With hybrid DFT (HSE06), we obtain for Br6NaRbU (P-31c) a calculated E_gap of 3.16 eV.
Calculations on Co3Cr(PO4)4 (Pm) with r2SCAN+U yield a calculated E_gap of 0.97 eV.
Calculations on BaHgO6Se2 (R-3) with hybrid DFT (HSE06) yield a calculated E_gap of 3.87 eV.
With hybrid DFT (HSE06), we obtain for La3Al2CrO9 (P-3m1) a calculated E_gap of 3.97 eV.
With r2SCAN+U, we obtain for CoGeRuO6 (P-31c) a calculated E_gap of 0.00 eV.
Calculations on K2CdUS4 (P2/m) with hybrid DFT (HSE06) yield a calculated E_gap of 2.57 eV.
With hybrid DFT (HSE06), we obtain for FSTb (P4/nmm) (remark: 4f levels left out) a calculated E_gap of 2.17 eV.
Calculations on CrMg30O32V (P4/mmm) with hybrid DFT (HSE06) yield a calculated E_gap of 2.79 eV.
With hybrid DFT (HSE06), we obtain for CaF11Tc2 (I4/mcm) a calculated E_gap of 0.61 eV.
With hybrid DFT (HSE06), we obtain for C22H24O16Sm2 (P-1) (remark: 4f levels left out) a calculated E_gap of 4.54 eV.
With hybrid DFT (HSE06), we obtain for Mg2MnO6V (P1) a calculated E_gap of 1.77 eV.
With hybrid DFT (HSE06), we obtain for Br6Li2MgSn (R3) a calculated E_gap of 3.95 eV.
Calculations on Na3O6Rb2Re (C2/m) with hybrid DFT (HSE06) yield a calculated E_gap of 3.55 eV.
With hybrid DFT (HSE06), we obtain for Cs3HSe (Pmmn) a calculated E_gap of 3.37 eV.
With DFT (r2SCAN), we obtain for CaGa2MgZn2 (P-3m1) a calculated E_gap of 0.00 eV.
With hybrid DFT (HSE06), we obtain for NaPaOSe2 (Cmcm) a calculated E_gap of 1.72 eV.
Calculations on Ga2O5Pb (Cmcm) with hybrid DFT (HSE06) yield a calculated E_gap of 2.19 eV.
With hybrid DFT (HSE06), we obtain for As2CaSr2 (Ibam) a calculated E_gap of 1.67 eV.
Calculations on MnSi2 (I4/mmm) with DFT (r2SCAN) yield a calculated E_gap of 0.00 eV.
With hybrid DFT (HSE06), we obtain for AlO6VY2 (P2_1/c) a calculated E_gap of 3.07 eV.
Calculations on MnS8TaTl6 (P-43m) with hybrid DFT (HSE06) yield a calculated E_gap of 0.47 eV.
Calculations on CsF6MnRb (F-43m) with r2SCAN+U yield a calculated E_gap of 4.01 eV.
With hybrid DFT (HSE06), we obtain for CuF8NaTl2 (P-1) a calculated E_gap of 0.00 eV.
With hybrid DFT (HSE06), we obtain for Ag3Cl2CrF6 (C2/m) a calculated E_gap of 0.00 eV.
Calculations on Br6Cs2MgTl2 (C2/m) with hybrid DFT (HSE06) yield a calculated E_gap of 4.00 eV.
With hybrid DFT (HSE06), we obtain for In2NpCl3F3 (Amm2) a calculated E_gap of 1.12 eV.
Calculations on LaRhSe (P3m1) with hybrid DFT (HSE06) yield a calculated E_gap of 0.00 eV.
Calculations on CuNi2Se4 (Fd-3m) with hybrid DFT (HSE06) yield a calculated E_gap of 0.00 eV.
With r2SCAN+rVV10, we obtain for C7H14INaO6 (C222_1) a calculated E_gap of 5.41 eV.
Calculations on RbCrSnCl6 (P312) with r2SCAN+U+rVV10 yield a calculated E_gap of 1.83 eV.
With hybrid DFT (HSE06), we obtain for Ag3InCl8 (C2/m) a calculated E_gap of 0.00 eV.
Calculations on Ga2TeSe2 (Cc) with hybrid DFT (HSE06) yield a calculated E_gap of 1.91 eV.